First-principles data

Formula & Symmetry & System & Functional & Remark & Result \\
\hline
bare Ir(111) & - & band of the antisymmetric C-H stretch of CH3 bonded to Al and Ir (the higher in wavenumber of 2 such; one mode per cell) at the reacting site before the step Cl* + AlMe2* → AlMe2Cl (earlier: AlMe2Cl monomer dissociates at its bond to Cl), 1.0 nm² cell & PBEsol & such values missed their lab check in r2SCAN+rVV10 & harmonic frequency 2977 1/cm \\
HfO$_{2}$(-111) (monoclinic, chlorinated surface, 9.2 Cl/nm²) & - & ligand transfer Cl* + Ga(CH3)3 → CH3* + GaCl(CH3)2, which hands CH3 to a top Hf atom (originally bonded to 4 O and 3 Cl), cell area 1.31 nm² & RPBE//r2SCAN+rVV10 & r2SCAN+rVV10 missed its lab check on barriers; a far lower form of the product probably exists; a lower path may exist; includes the strain of a crowded layer; the saddle may be that of another motion & reverse activation barrier relative to the adsorbed products 1.51 eV \\
2H-AlN & - & Pd$_{\mathrm{Al}}$ defect, charge -1, spin 1, about Cs symmetry, nucleus: Pd with 4 N at 2.13 to 2.16 Å, part of the defect and with the most spin & HSE06 & transition-metal guests' couplings missed their lab check; the orbital term is left out, and may be large & A$_{iso}$(¹⁰⁵Pd) 69.0 MHz; b(¹⁰⁵Pd) [A∥ = a + 2b] -11.0 MHz \\
aqueous-phase rupture of the Si–O linkage by the OH⁻ ion in a silylated oxide or low-permittivity film modeled as the cluster SiH(CH$_{3}$)$_{2}$-OSiH$_{3}$ & - & 3 additional explicit water molecules, 1 M etchant, associative mechanism & ωB97M-V/SMD//B3LYP-D4 & this method missed its lab check; the change with temperature is unreliable & Gibbs free energy barrier at 80 °C (largest rise from the reactants or any preceding minimum) 66.1 kJ mol⁻¹; decadic logarithm of the Eyring–Polanyi rate per bond in s⁻¹ at 80 °C with etchant at 1 mol dm⁻³ 3.1 \\
wurtzite-type ZnO containing Ce at 2.08% of cation sites and charge-balancing cation vacancies at 2.08% of cation sites & - & no applied stress, one SQS realization with cell contents Zn$_{46}$CeO$_{48}$ & PBEsol & not checked against measurements & piezoelectrically stiffened longitudinal sound velocity along the c axis 6.23 km/s \\
clean (0001) surface of Ti & - & reaction N2H4 → NHNH2* + H* (dissociative adsorption), surface supercell of 1.19 nm² & r2SCAN+rVV10 & r2SCAN+rVV10's magnetism here may be an artefact & transition-state interatomic distance of the H–N bond broken in the reaction 1.22 Å; lower bound on ν$_{imag}$ at the transition state 901 1/cm \\
α-cristobalite SiO$_{2}$(101) surface with 4.9 single silanol groups per nm² & - & N atom (in C2H6NSb; bonded to 2 C and Sb) of the adsorbed product of the step O-Sb(NMe2)2* + H → O-Sb(NMe2)* + HNMe2 (earlier: Sb(NMe2)3 binds at O-H and loses NMe2 as HNMe2), surface concentration Γ = 0.61 nm⁻² & r2SCAN ΔSCF on r2SCAN+rVV10 geometries & its lab check passed, but had no case like this; the product may have lower forms; less sure, as electrons probably drifted into a level that the hole pulls down & N 1s BE (vs. E$_{vac}$ of the adsorbate-free surface, one-point calibration to experiment) 403.68 eV \\
O-deficient site (V_O) with added S close to the a-HfO$_{2}$/a-In$_{2}$O$_{3}$ interface & - & 1.0 Å deep in a-HfO$_{2}$, measured from interface 1 & TASK & one site in one model; one charge is only metastable; its depth differs with its charge; the same calculation in HSE06 missed its lab check & thermodynamic charge-state transition energy (+3/+2) measured from the valence band top of amorphous In$_{2}$O$_{3}$ -0.23 eV \\
a-In-Mg-O (In:Mg = 5:1) containing an H_i defect & - & S1 (145-atom structural model) & DD-PBE0 + transition-state theory with r2SCAN prefactors & a learned potential made the glass; the activation energy is too high, to judge by measurements on In-Ga-Zn oxides & E$_{a}$(D) of the defect (q = +1, 100–400 °C) 1.24 eV; log10 of the Arrhenius prefactor of the diffusivity in cm²/s for charge +1 between 100 and 400 °C -2.4 \\
amorphous In-Ga-Zn oxide (In:Ga:Zn = 3:2:1) & - & 12 non-hydroxyl O atoms (those within 4 Å of the defect) at interstitial H (charge -1; as a hydroxyl; nearest metals In at 2.6 Å, In at 2.6 Å, Ga at 2.7 Å, In at 2.7 Å and Ga at 3.0 Å) & r2SCAN & not checked against measurements; a learned potential made the glass; it may ionize in a larger cell; metals trap two of the electrons, and in HSE06 such forms are almost never as stable as charge +1; without the cell's charged background, about 0.2 eV higher per unit of positive charge & initial-state contribution to the mean oxygen 1s binding-energy shift from the same atoms in the absence of the defect -0.02 eV \\
β-phase Si$_{3}$N$_{4}$(0001) with NH$_{2}$ at 6.0 and NH at 6.0 per nm², following replacement of 4.0 NH$_{2}$ per nm² with Cl & - & one impact of a neutral 25 eV Ar atom, along the surface normal, aiming point 0.1 Å from the uppermost Si atom, trajectory missing H 0.8 Å above the top by 0.53 Å and N at the top by 0.93 Å, 0 K slab, depth d > 0 below the host's highest atom, d < 0 above it & r2SCAN molecular dynamics & the total energy wasn't well conserved; one trajectory, not a mean & projectile kinetic energy E$_{k}$ at time 35 fs 9.08 eV; projectile kinetic energy E$_{k}$ at time 46.2 fs 3.48 eV; projectile kinetic energy E$_{k}$ at time 92.8 fs 2.81 eV; projectile kinetic energy E$_{k}$ at time 107.6 fs 4.14 eV; projectile kinetic energy E$_{k}$ at time 120.8 fs 4.61 eV; projectile kinetic energy E$_{k}$ at time 146.6 fs 4.75 eV \\
beta-SiC & - & P$_{\mathrm{Si}}$-V$_{\mathrm{C}}$ pair, 3C polytype, charge +2, spin 1/2, about C3v symmetry, nucleus: Si with 3 C at 1.84 to 1.86 Å, 3.27 Å from the atom with the most spin, mean of 3 alike & HSE06 & the isotropic part lacks core polarization & ²⁹Si isotropic hf coupling (A$_{xx}$ + A$_{yy}$ + A$_{zz}$)/3 -37.3 MHz; anisotropic HF interaction constant b for ²⁹Si (defined by A∥ = a + 2b) -7.91 MHz \\
a-SiC:H with 42 at.% H (modeled as Si$_{40}$C$_{44}$H$_{60}$) & - & reaction Si-C + HCl → Si-Cl + H-C of one molecule with one Si-C bond, for cleavage of one typical Si–C bond of length 1.95 Å, Si center bound to 1 H and 3 C, departing C bound to 4 Si, angles at C of 108°, 109° and 110° to the bond & r2SCAN on r2SCAN+rVV10 geometries & not checked against measurements; the glass is a bond-switching model & ΔE(free molecule + empty glass → pre-reaction complex) 0.99 eV \\
SiI$_{2}$OCH(CH$_{3}$)$_{2}$ adsorbate on the Si/Ti-terminated Ti$_{5}$Si$_{3}$(0001) facet & - & - & rev-vdW-DF2 & the program warned about an electronic state; some starts fell apart, so it may be short-lived & minimum bond length from adsorbed-species oxygen to surface titanium 2.18 Å; minimum bond length from adsorbed-species silicon to surface titanium 2.58 Å; minimum bond length from adsorbed-species iodine to surface titanium 3.01 Å; internal C-C bond length of the adsorbate 1.52 Å; d(C–O) in the adsorbate 1.47 Å; d(O–Si) in the adsorbate 1.69 Å \\
an O vacancy near the interface of nitrided SiO2 on Si(110) & - & 3.4 Å into the amorphous SiO2 from interface 1, at a site bonded to 2 Si & HSE06 & one site in one model; a metastable level; this method missed its lab check & configuration coordinate displacement ΔQ for the +2/+1 transition 3.8 amu^½ Å \\
cubic Ga$_{7}$AlAs$_{8}$ & F-43m & Zn$_{\mathrm{Al}}$ defect, ordered alloy & HSE06 + a hydrogenic model with r2SCAN's band mass & spin-orbit coupling matters here, and is left out; not checked against measurements & ε(0/−) − E$_{v}$ 0.04 eV; E$_{c}$ − ε(0/−) 1.45 eV \\
h-BN & P63/mmc & O on N's site next to interstitial H, at the measured lattice, charge 0, atom: N with 3 B at 1.42 to 1.49 Å, 2.3 Å from the defect & HSE06 ΔSCF on r2SCAN geometries & such values missed their lab check & ΔE$_{B}$(N 1s) relative to the perfect crystal -0.56 eV \\
non-crystalline Ga-Zn oxide of metal composition Ga:Zn = 1:1 & - & O atom (bonded to 1 Ga and 2 Zn; 3.12 Å from the defect) at an O vacancy (charge 0; the missing O was bonded to 3 Ga; nearest metals Ga at 1.5 Å, Ga at 1.9 Å, Ga at 2.1 Å, Zn at 3.2 Å and Zn at 3.6 Å) & HSE06 on r2SCAN geometries & such values missed their lab check; a learned potential made the glass; includes a lasting rearrangement of the glass & nuclear quadrupole coupling constant C_Q of ¹⁷O 4.70 MHz \\
added boron atom in amorphous TaN & - & in one cell, at the highest saddle of the easiest endless path, with nearby atoms N 2.02, N 2.09, Ta 2.14, Ta 2.20, Ta 2.21, Ta 2.36, Ta 2.43 Å away, without zero-point energy & PBEsol on rescaled r2SCAN geometries & not checked against measurements; for H in metallic glasses such barriers are mostly above the measured ones; a learned potential made the glass & activation energy of permeation per B atom, w.r.t. α-rhombohedral B 2.49 eV \\
a-InGaZnO (In:Ga:Zn = 1:2:1) & - & Ga atom (bonded to 4 O; 3.19 Å from the defect) at an O vacancy holding one H (charge +1; as H on metal; the missing O was bonded to 1 In, 1 Ga and 1 Zn; nearest metals Ga at 1.8 Å, Zn at 2.3 Å, In at 2.6 Å, Ga at 3.2 Å and Zn at 3.3 Å) & r2SCAN & not checked against measurements; a learned potential made the glass; without the cell's charged background, about 0.2 eV higher per unit of positive charge; with the core hole its sign may differ & Ga 1s binding energy shift in the initial-state approximation, relative to the Ga mean in the pristine film 0.49 eV; Ga 1s binding energy shift in the initial-state approximation, relative to the same atom without the defect 0.07 eV \\
alpha-Al2O3 & R-3c & vacancy of O next to a vacancy of O, net spin 1 μB at charge +1 and 0 μB at charge 0 & r2SCAN & such barriers missed their lab check, and real ones can be far lower & classical electron trapping barrier from configuration-coordinate potential energy curves, defect charge +1 before capture 1.42 eV; Marcus electron-capture barrier, q = +1 1.26 eV; classical barrier for hole capture at charge state 0 (configuration-coordinate diagram) 1.27 eV; E$_{b}$ (Marcus), hole capture, q = 0 1.26 eV \\
gas-phase dissociative ionization e⁻ + MnEt(CO)5 → Mn(CO)5 + C2H5⁺ + 2 e⁻ & - & - & PBE0-D3(BJ)//ωB97X-D3(BJ) & not checked against measurements & thermodynamic energy threshold E$_{thr}$ at 0 K 9.77 eV \\
CuAu-type InGaAs$_{2}$ & - & Si$_{\mathrm{In}}$-H$_{\mathrm{i}}$ pair, In and Ga in alternate (001) planes (the real alloy is mostly random), charge 0, Cs symmetry, local vibrational mode: the highest of 5, mainly a stretch of Si-H & r2SCAN & - & harmonic vibrational frequency 1933 1/cm; harmonic wavenumber for a supercell of 64 lattice sites with single-k-point sampling 1941 1/cm; harmonic wavenumber with deuterium substituted for the hydrogen atom of the defect 1387 1/cm; harmonic vibrational frequency with silicon-30 substituted for the defect's silicon-28 atom 1931 1/cm \\
Si(111), with one OH on each top Si atom & - & ordered monolayer of the aminosilane C14H16F17NSi (O-H* + R-SiMe2(NMe2) → O-SiMe2R* + HNMe2, R = 1H,1H,2H,2H-perfluorodecyl) & optB88-vdW on rev-vdW-DF2 geometries & this kind of calculation missed its lab check & grafting density giving the lowest per-molecule energy (of 2.23, 2.61 and 3.13) 2.23 molecules/nm² \\